Simulation summary

HSE06 gives the point defect Mg_Hf in tetragonal HfO2 (remark: the host's gap may be too narrow) a (0/+2) charge transition level above the VBM of 1.59 eV and a (0/+2) charge transition level below the CBM of 4.74 eV.